Simulation summary

At the r2SCAN+rVV10 level, (1,3-cyclohexadiene)(p-cymene)ruthenium adsorbed on a full inhibitor layer of acetylacetone (enol) (bound by Hacac → C5H7O2* + ½ H2; 3.4 per nm²) on TiN(100) (clean surface) (1.78 nm² cell) (remark: its electronic state is in doubt) shows a smallest adsorbate–inhibitor H–H separation of 2.14 Å, a height of the precursor's Ru relative to the undisturbed layer's topmost non-H atom of 3.8 Å and a net Bader charge of the adsorbed molecule of 0.00 e.
At the r2SCAN+rVV10 level, tricarbonyl(trimethylenemethane)ruthenium adsorbed on a full inhibitor layer of octylphosphonic acid (bound by OctPO3H2 → PC8H18O3* + ½ H2; 5.7 per nm²), less one molecule per cell, on clean (0001) surface of ruthenium (1.57 nm² cell) (remark: the reference layer relaxed to a lower form) shows a smallest adsorbate–inhibitor H–H separation of 2.08 Å, a height of the precursor's Ru relative to the undisturbed layer's topmost non-H atom of 0.1 Å and a net Bader charge of the adsorbed molecule of -0.01 e.
According to r2SCAN+rVV10, bis(ethylcyclopentadienyl)ruthenium adsorbed on a full inhibitor layer of octylphosphonic acid (bound by OctPO3H2 → PC8H18O3* + ½ H2; 5.4 per nm²) on clean (111) surface of copper (1.48 nm² cell) has a smallest adsorbate–inhibitor H–H separation of 2.27 Å, a height of the precursor's Ru relative to the undisturbed layer's topmost non-H atom of 3.3 Å and a net Bader charge of the adsorbed molecule of 0.01 e.